First-principles data

transition-state theory on HSE06-D3(BJ)//r2SCAN+rVV10 with a ωB97M-V cluster correction gives the etch step (*Ge)GeI3 → *GeI + GeI2(g) (GeI2 leaving; once the site has reacted with 2 HI) on Ge(111), with one H on each top Ge atom (1.25 nm² cell) (remark: r2SCAN+rVV10 missed its lab check on barriers; the products lie above the transition state; the saddle may be that of another motion) a log10 of the rate coefficient for barrier crossing in s⁻¹ at 25 °C of 2.2, a log10 of the rate coefficient for barrier crossing in s⁻¹ at 250 °C of 6.8 and a log10 of the rate coefficient for barrier crossing in s⁻¹ at 600 °C of 9.2.
HSE06 predicts that Al on Hf's site next to interstitial Cu in monoclinic HfO2 (P21/c) (charge -1, spin 1/2, about C1 symmetry, nucleus: Cu with 2 O at 1.92 to 1.95 Å, 1 Al at 2.53 Å and 3 Hf at 2.60 to 2.84 Å, part of the defect and with the most spin) (remark: transition-metal guests' couplings missed their lab check; this charge is never the stable one) has a principal value of A(⁶³Cu) closest to zero of 1727 MHz, a ⁶³Cu hyperfine A-tensor eigenvalue with the second-largest absolute value of 1757 MHz, a largest-magnitude principal ⁶³Cu HFCC of 1896 MHz and an A_iso^core(⁶³Cu) of 9.04 MHz.